Calculated properties

Q: What does GW (G₀W₀@PBE) give for CuAu-ordered GaAlAs2 [P-4m2]?
A: The computed minimum vertical band gap is 1.346 eV.

Q: What does HSE06@PBE give for trigonal MgZnPI [P3m1]?
A: The computed band gap is 1.73 eV.